Calculated properties

NiAs on ZnO(10-10); r²SCAN; energy per unit interface area: 1.25 J/m²
Ti2Pd on GaAs(001); r²SCAN; energy per unit interface area: 0.22 J/m²
Mo in contact with 3C-SiC (001); r²SCAN; energy per unit interface area: 1.90 J/m²
Rh in contact with InAs (001); r²SCAN; energy per unit interface area: 0.28 J/m²
Pd5B2 in contact with 4H-SiC (000-1); r²SCAN; energy per unit interface area: 1.25 J/m²
HfPd3 in contact with Si (111); r²SCAN; energy per unit interface area: 0.80 J/m²
Y3Si5 in contact with Si (001), with Li segregation; r²SCAN; energy per unit interface area: 0.82 J/m²
Eu in contact with β-Ga2O3 (-201); r²SCAN; energy per unit interface area: -6.08 J/m²
HfNi2Si2 in contact with In2AsP (001); r²SCAN; energy per unit interface area: 0.53 J/m²
W in contact with 4H-SiC (000-1); r²SCAN; energy per unit interface area: 2.42 J/m²
Mo on InP(001); r²SCAN; energy per unit interface area: 0.71 J/m²
VNi2 in contact with CdSe (0001); r²SCAN; energy per unit interface area: 0.91 J/m²
Hf2Ga in contact with AlGaN2 (000-1); r²SCAN; energy per unit interface area: -2.32 J/m²
NiSb in contact with InGaP2 (001); r²SCAN; energy per unit interface area: 0.87 J/m²
ZrRuSi on Si(110); r²SCAN; energy per unit interface area: 1.10 J/m²
Eu in contact with Ge (001); r²SCAN; energy per unit interface area: -1.93 J/m²
BaSi6 in contact with AlN (000-1); r²SCAN; energy per unit interface area: 1.27 J/m²
ScGa in contact with InP (110); r²SCAN; energy per unit interface area: -0.90 J/m²
PdTe in contact with Si (111); r²SCAN; energy per unit interface area: 0.09 J/m²
TiSi2 in contact with GaAs (001); r²SCAN; energy per unit interface area: 1.31 J/m²
Sc2Pt in contact with diamond (111); r²SCAN; energy per unit interface area: 2.71 J/m²
WIr in contact with SiGe (110); r²SCAN; energy per unit interface area: 0.62 J/m²
AuIn2 in contact with GaN (10-10); r²SCAN; energy per unit interface area: 1.53 J/m²
MoIr in contact with GaSb (110); r²SCAN; energy per unit interface area: 1.03 J/m²
Sc5Pb3 in contact with O-terminated diamond (110); r²SCAN; energy per unit interface area: -2.37 J/m²
ScZn12 in contact with Si (001); r²SCAN; energy per unit interface area: 0.93 J/m²
YRh2 in contact with AlGaN2 (0001); r²SCAN; energy per unit interface area: 0.92 J/m²
Sr5Si3 in contact with Si (001), with Ga segregation; r²SCAN; energy per unit interface area: 0.14 J/m²
PtSi in contact with 4H-SiC (0001); r²SCAN; energy per unit interface area: 1.30 J/m²
GdSi in contact with Ge (001); r²SCAN; energy per unit interface area: -0.13 J/m²
ScNi2Ga in contact with AlGaAs2 (001); r²SCAN; energy per unit interface area: 0.05 J/m²
MgGa2 in contact with AlN (0001); r²SCAN; energy per unit interface area: 1.52 J/m²